Calculated properties

PET-OMAD-S (machine-learned potential) run on orthorhombic Cd3PAs (Pmm2) finished: volume per atom = 24.1 Å3/atom
DFT-PBE run on WSeTe, 2D sheet finished: electron affinity (EA) = 3.66 eV
DFT-PBEsol run on monoclinic Si6Ge3CSn2 (Cm), -2.25% biaxial strain in the (001) plane finished: density of states within about 0.4 eV of the Fermi energy = 0.138 states/eV per atom
SevenNet-0 (machine-learned potential) run on monoclinic Bi4PO4I (C2/m) finished: bulk modulus B = 51 GPa
DFT-PBEsol run on rhombohedral Zr2NC (R-3m), on the lattice of Zr2NO finished: density of states within about 0.2 eV of the Fermi energy = 0.242 states/eV per atom, Fermi-surface average of vF = 8.362 10⁵ m/s
PET-OMat-S (machine-learned potential) run on Cu6SeS5 (P3m1) finished: volume per atom = 17.6 Å3/atom
DFT-PBE run on orthorhombic zirconium aluminum boride (ZrAlB4) (Pmmm), +2% biaxial strain in the (001) plane finished: maximum first-shell Zr–neighbour separation r_max = 2.530 Å, out-of-plane strain ε⊥ for the (001) orientation = -0.794 %
PBE+D3(BJ) run on trigonal Hf3S4Se2 (P-3m1), +2% biaxial strain in the (0001) plane finished: volume per atom = 23.1 Å3/atom
SevenNet-0 (machine-learned potential) run on trigonal In6AsSb5 (P3m1) finished: wavenumber of the lowest-lying optical phonon at the Brillouin zone centre (negative if imaginary) = 19.99 cm^-1
DFT-PBE run on rhombohedral molybdenum tantalum silicide (MoTaSi2) (R-3m) finished: volume per atom = 16.4 Å3/atom
DFT-r2SCAN run on ZnTe (F-43m) finished: calculated smallest valence-to-conduction band gap at the same k-point = 1.798 eV; vs measured: band gap = 2.2 eV (cubic, 298 K)
DFT-r2SCAN run on WMo3Se4Te4 (P3m1) finished: calculated smallest valence-to-conduction band gap at the same k-point = 0.936 eV
rev-vdW-DF2 run on rhombohedral MgGeSi2O6 (R3) finished: formation energy per atom = -2.47 eV per atom
DFT-r2SCAN run on stumpflite (PtSb) finished: density of states within about 0.2 eV of the Fermi energy = 0.413 states/eV per atom, Fermi-surface average of vF = 8.317 10⁵ m/s
DFT-r2SCAN run on orthorhombic zirconium molybdenum ruthenium silicide (Zr2MoRu3Si3) (Amm2), +0.75% biaxial strain in the (001) plane finished: unit-cell parameter a = 3.749 Å, lattice parameter b = 11.06 Å, c lattice constant = 6.654 Å, crystal density = 8.014 g/cc, mean nearest-neighbour (NN) spacing = 2.530 Å, shortest bond length from Si to its first coordination sphere = 2.405 Å
SevenNet-0 (machine-learned potential) run on tetragonal EuFe2PAs (I4mm), -2.4% uniaxial strain along [100] finished: volume per atom = 16.2 Å3/atom
WC run on orthorhombic In2AlSbAs2 (Imm2) finished: formation energy per atom = -0.22 eV per atom
DFT-PBEsol run on rhombohedral barium indium aluminum oxide (BaInAlO4) (R3m) finished: crystal density = 5.761 g/cc, mean nearest-neighbour (NN) spacing = 2.048 Å, unit-cell parameter a = 3.461 Å, c lattice constant = 28.60 Å, average of the 4 shortest interatomic distances from the Ba site = 2.427 Å
PET-OMat-S (machine-learned potential) run on rhombohedral Al2NP (R3m), +1.6% uniaxial strain along [1-100] finished: elastic strain energy = 1.812 meV per atom, stress along the uniaxial loading direction (positive for tension) = 2.316 GPa
SevenNet-l3i5 (machine-learned potential) run on GeSc2Se2Te2 (I-4m2), -0.8% biaxial strain in the (001) plane finished: volume per atom = 26.3 Å3/atom
revTPSS run on tetragonal Ti-Nb-Al compound Ti4Nb3Al9 (P4/mmm), -1% biaxial strain in the (001) plane finished: volume per atom = 15.9 Å3/atom
DFT-r2SCAN run on orthorhombic sodium zinc chromium oxide (Na2ZnCr2O6) (Fdd2) finished: maximum local spin moment = 1.920 μ_B
GFN1-xTB (tight binding) run on tetragonal indium gallium nitride (InGa2N3) (I-4m2), -1% uniaxial strain along [001] (remark: without LO-TO splitting) finished: highest-frequency Γ mode without LO–TO splitting = 472 cm^-1
PET-MAD-S 1.6 (machine-learned potential) run on monoclinic Ni-Cu-Sn compound Ni3Cu3Sn2 (Pm) finished: volume per atom = 13.1 Å3/atom